First-principles data

Calculations on substitutional Mg at the Al site 4.4 Å below the Al/Ir-terminated IrAl(110) surface with rev-vdW-DF2 (remark: this method missed its lab check on pure metals) yield a Mg_Al defect formation energy with chemical potentials from solid Mg and solid Al of 0.75 eV.

Calculations on the reaction O-SiH2(NEt2)* + NH2 → O-SiH(NEt2)* + NH3 (hydrogen abstraction by a radical; following O-H* + SiH2(NEt2)2 → O-SiH2(NEt2)* + HNEt2; the grafted Si is bonded to one O of the surface) on α-cristobalite SiO2(101) with a single-silanol density of 4.9 nm⁻² (1.63 nm² cell) with RPBE//r2SCAN+rVV10 (remark: not checked against measurements; no other adsorption site was searched) yield an initial-state adsorption energy ΔE_ads (negative if energetically favourable) of -0.11 eV.

Calculations on a N interstitial defect in bixbyite In2O3 (charge +1, spin 1, about C1 symmetry, nucleus: In with 5 O at 2.08 to 2.20 Å and 1 N at 2.25 Å, 2.25 Å from the atom with the most spin) with PBEsol on HSE06 geometries (remark: the isotropic part lacks core polarization) yield an isotropic part of the ¹¹⁵In hyperfine interaction of 59.9 MHz and an axial component of the ¹¹⁵In hyperfine tensor, (A∥ − a_iso)/2 of 10.8 MHz.

With r2SCAN molecular dynamics, we obtain for one impact of a neutral 8 eV He atom on clean W(100) surface (incident along the normal, on a line that passes 1.41 Å from W at the top and 1.74 Å from W at the top, slab at 0 K, depths below the host's highest atom, negative above it) (remark: the total energy wasn't well conserved; one trajectory, not a mean) a kinetic energy (KE) of the substrate atoms at a simulation time of 90.6 fs of 0.22 eV.